With HSE06 hybrid DFT, we obtain for the oxygen vacancy complexed with hydrogen in the vicinity of the interface of amorphous Al2O3 with bixbyite-type In2O3(001) (located in bixbyite-type In2O3 at a distance of 7.3 Å from interface 1) (remark: one site in one model) an integrated spin density in charge state +1 of 0.00 μB, a shortest interatomic distance from the H atom to a bonded neighbour, In, charge state +1 of 2.009 angstrom and a partial charge of the hydrogen atom from intrinsic atomic orbitals, charge state +1 of -0.23 e. Calculations on O interstitial inside the layer of free-standing monolayer 2H-MoTe2 with HSE06 hybrid DFT (remark: such sites, shapes and spins missed their lab check) yield a net spin polarization N_↑ − N_↓ in the +1 charge state of 1 μB, a minimum O–Mo distance for defect charge +1 of 2.11 angstrom, a Bader partial charge on the O atom, cell charge +1 of -1.08 e, a net spin polarization N_↑ − N_↓ in the 0 charge state of 0.0 μB, a minimum O–Mo distance for defect charge 0 of 2.07 angstrom and a Bader partial charge on the O atom, cell charge 0 of -1.21 e.